Calculated properties

We ran RPBE on PdCoSi<sub>2</sub> (Pmc2<sub>1</sub>) (remark: doubtful: it includes the strain energy of another functional's geometry) and found that its formation energy is -0.48 eV per atom.